First-principles data

formula, case, theory, result
second transition state in the aqueous cleavage of the In-O bond of [In(OH)3-OSi(OH)3]⁻ (a cluster model of a silicate of In) by H2O2 (keeping its O-O bond), "3 further explicit waters, etchant at 1 mol/L, a path on which the metal first binds the new group; at this point: 2 H transfers", ωB97M-V/SMD//B3LYP-D4, In-O Wiberg bond order (bond to the leaving group) 0.29
intermediate species in In–O bond rupture through attack of H₂PO₄⁻ on In(OH)₂(H₂O)-OIn(OH)₂(H₂O) (a molecular model of In₂O₃) in aqueous medium, "3 further explicit waters, etchant at 1 mol/L, a path on which the metal first binds the new group; at this point: with the bond whole and a new group other than water on the metal", ωB97M-V/SMD//B3LYP-D4, In-O Wiberg bond order (bond to the leaving group) 0.36; intrinsic atomic orbital charge on the central In 1.56 e; intrinsic atomic orbital charge on the leaving O -0.91 e
first transition state in the aqueous cleavage of the In-O bond of [In(OH)3-OSi(OH)3]⁻ (a cluster model of a silicate of In) by H3PO4, "3 further explicit waters, etchant at 1 mol/L, a path on which the metal first binds the new group; at this point: In-O forms and In-O breaks", ωB97M-V/SMD//B3LYP-D4, In-O Wiberg bond order (bond to the leaving group) 0.44; intrinsic atomic orbital charge on the central In 1.52 e; intrinsic atomic orbital charge on the leaving O -1.04 e; In-O Wiberg bond order (forming bond) 0.27
TS1 structure for attack of HCl on In(OH)₂(H₂O)-OIn(OH)₂(H₂O) (a molecular model of In₂O₃) leading to In–O cleavage in water, "3 further explicit waters, etchant at 1 mol/L, its parts already together, a path on which the metal first binds the new group; at this point: In-Cl forms", ωB97M-V/SMD//B3LYP-D4, In-O Wiberg bond order (bond to the leaving group) 0.33; In-Cl Wiberg bond order (forming bond) 0.25